First-principles data

At the DFT-PBEsol level, the Fe-Ga-Al-V compound Fe₆Ga₃AlV₂ (Immm) shows a magnetic moment of 0.10 μB/atom.
At the HSE03 level, CrN (chromium nitride) (I4/mmm) shows a magnetic moment of 0.00 μB/atom.
At the vdW-DF-cx+U level, EuMn₂Sb₂ (europium manganese antimonide) (P-3m1) (remark: not the ground state) shows a magnetic moment of 2.60 μB/atom.
At the DFT-PBEsol level, D019 Co₃W (P6₃/mmc) (-2% uniaxial strain along [0001]) shows a magnetic moment of 0.14 μB/atom.
According to DFT-HSE06, TaMnPt2 (Fmmm) has a magnetic moment of 0.87 μB/atom.
At the N12 level, rutile VO₂ shows a magnetic moment of 0.33 μB/atom.
At the PBEsol+SOC level, La₂CoIrGe₂ (lanthanum cobalt iridium germanide) (P-4m2) shows a magnetic moment of 0.10 μB/atom.
According to DFT-HSE06, the Mn-In-Al compound Mn₂InAl (P4/mmm) (on the lattice of Mn2InGa) has a magnetic moment of 2.05 μB/atom.
At the PBEsol+U level, KLa₂FeO₆ (potassium lanthanum iron oxide) (R-3) shows a magnetic moment of 0.30 μB/atom.
According to SCAN, the Cr-Fe-Co-Pb compound CrFeCoPb (F-43m) (remark: doubtful: the cells may be in different spin or electronic states, so their differences needn't come from the stated change) has a magnetic moment of 1.23 μB/atom.
According to DFT-PBEsol, FeSi2 (I4/mcm) (remark: not the ground state) has a magnetic moment of 0.29 μB/atom.
At the HISS level, the Mn-Co-Ga compound MnCo₃Ga₄ (P4/mmm) (+1% uniaxial strain along [001]) shows a magnetic moment of 0.99 μB/atom.
According to DFT-r2SCAN, isoferroplatinum (FePt₃) has a magnetic moment of 1.20 μB/atom. In the lab, FePt3 (disordered fcc, Fm-3m) shows a saturation moment per atom of 1 μB (disordered by cold working, low temperature).
According to DFT-r2SCAN, SrTiF₅ (strontium titanium fluoride) (C2/c) (at 6 GPa) has a magnetic moment of 0.14 μB/atom.
According to SCAN0, RuLaSrBaO₆ (R3) (+1.5% uniaxial strain along [11-20]) (remark: not the ground state) has a magnetic moment of 0.30 μB/atom.
At the PBEsol+D3(BJ)+U level, Dy2CuAu (Fm-3m) shows a magnetic moment of 2.45 μB/atom.
At the DFT-PBEsol level, Li₃RhO₄ (lithium rhodium oxide) (Cmmm) (-2% biaxial strain in the (010) plane) shows a magnetic moment of 0.00 μB/atom.
According to sX-LDA, NiCdC₂O₆ (R-3) (-1% biaxial strain in the (0001) plane) has a magnetic moment of 0.20 μB/atom.
At the MS0 level, Pt3Ni2In (P4/mmm) shows a magnetic moment of 0.45 μB/atom.
At the DFT-r2SCAN level, Sr₂LaFeO₆ (strontium lanthanum iron oxide) (Fm-3m) (on the lattice of Ba2LaFeO6) shows a magnetic moment of 0.30 μB/atom.
At the LAK level, SrNiP (strontium nickel phosphide) (P-6m2) (on the lattice of SrPtP) (remark: doubtful) shows a magnetic moment of 0.16 μB/atom.
At the DFT-r2SCAN level, MoF3 (R-3c) (remark: not the ground state) shows a magnetic moment of 0.75 μB/atom.
At the DFT-HSE06 level, MnFeZn2 (Fm-3m) shows a magnetic moment of 1.67 μB/atom.
At the HSE12s level, Mn₃CuN (manganese copper nitride) (P-4m2) shows a magnetic moment of 0.00 μB/atom.